{"compound": "Ti2NbN3", "space_group": "Immm", "method": "optB88-vdW", "volume [Å³/atom]": 10.1}
{"compound": "tetragonal ordered Hf0.5Zr0.5Ga", "space_group": "No. 109", "method": "HSE06", "theoretical electronic band gap [eV]": 0.00}
{"compound": "trigonal HfZr2Se6", "space_group": "No. 163", "system": "(0001) in-plane biaxial strain of +2%", "method": "HLE17", "me* [m₀]": 0.73}
{"compound": "orthorhombic Rb2PdO2", "space_group": "No. 71", "method": "HSE06", "theoretical electronic band gap [eV]": 3.03}
{"compound": "orthorhombic LaYAl2O6", "space_group": "No. 51", "system": "Pmma atomic arrangement with 33% mixed pairs", "method": "r2SCAN", "density ρ [g cm⁻³]": 5.965, "average nearest-neighbor distance [Å]": 1.977, "cell length a [Å]": 5.282, "unit-cell parameter b [Å]": 7.491, "unit cell dimension c [Å]": 5.316}
{"compound": "tetragonal ScNb4Fe5", "space_group": "No. 123", "method": "MACE-MPA-0 (machine-learned potential)", "formation enthalpy [eV/atom]": -0.09}
{"compound": "monoclinic NiFe2Se4", "space_group": "No. 12", "method": "r2SCAN-L", "remark": "doubtful", "D(E) averaged from about 0.2 eV below to about 0.2 eV above EF [states/eV per atom]": 0.507, "spin polarization near the Fermi level [%]": 23.36, "highest spin magnetic moment among all atomic sites [Bohr magnetons]": 2.538}
{"compound": "C40 niobium disilicide", "method": "LDA", "formation enthalpy [eV/atom]": -0.64, "measured": "formation enthalpy -138 kJ/mol (298 K)"}